Sr2Ir (Fm-3m)
functional: OFR2
density of electronic states g(E) within roughly 0.4 eV on either side of the Fermi level: 0.682 states/eV per atom

TiSe2 (Pbcn), biaxial ε_∥ = -0.8%, (001) plane
functional: rev-vdW-DF2
remark: doubtful
density of electronic states g(E) within roughly 0.4 eV on either side of the Fermi level: 0.434 states/eV per atom

TaOsFeZn (Imm2)
functional: HISS
density of electronic states g(E) within roughly 0.4 eV on either side of the Fermi level: 0.241 states/eV per atom
DOS spin polarization near E_F: 88.91 %
maximum site-projected spin moment: 3.329 μB

MoCo4Rh2Ga (P4/mmm)
functional: DFT-HSE06
density of electronic states g(E) within roughly 0.4 eV on either side of the Fermi level: 0.417 states/eV per atom
highest Γ-point phonon frequency of the simulation cell: 286.8 cm-1
ΔH_mix relative to MoRh6Ga (P4/mmm) and MoCo6Ga (P4/mmm): 41.21 meV per atom

MgY2Ni (Cmmm)
functional: DFT-PBEsol
density of electronic states g(E) within roughly 0.4 eV on either side of the Fermi level: 0.792 states/eV per atom
highest Γ-point phonon frequency of the simulation cell: 217.5 cm-1

Hg2OTe (Cm)
functional: DFT-r2SCAN
density of electronic states g(E) within roughly 0.4 eV on either side of the Fermi level: 0.102 states/eV per atom
highest Γ-point phonon frequency of the simulation cell: 392.6 cm-1

La8AgAuAl2 (I4/mmm)
functional: vdW-DF-C09
density of electronic states g(E) within roughly 0.4 eV on either side of the Fermi level: 1.027 states/eV per atom

Bi2Sn3Sb6 (R3m)
functional: DFT-HSE06
density of electronic states g(E) within roughly 0.4 eV on either side of the Fermi level: 0.301 states/eV per atom

Cd3HgTl4Cl4 (I-42m), +2.4% biaxial strain in the (001) plane, other dimensions held
functional: r2SCAN-L
remark: doubtful
density of electronic states g(E) within roughly 0.4 eV on either side of the Fermi level: 0.094 states/eV per atom

NiAuIn4 (P4/mmm)
functional: DFT-PBEsol
remark: doubtful
density of electronic states g(E) within roughly 0.4 eV on either side of the Fermi level: 0.404 states/eV per atom

Pb3Si2Ge (Cm)
functional: HISS
density of electronic states g(E) within roughly 0.4 eV on either side of the Fermi level: 0.042 states/eV per atom

Pb4S3O5 (P1)
functional: rev-vdW-DF2
density of electronic states g(E) within roughly 0.4 eV on either side of the Fermi level: 0.376 states/eV per atom